formula; symmetry; system; theory; formation energy [eV/atom]
BaMg2O3; Cmc21; no spin; r2SCAN; -2.78
B6 Zr5; Cmmm, no. 65; -; r2SCAN; -0.82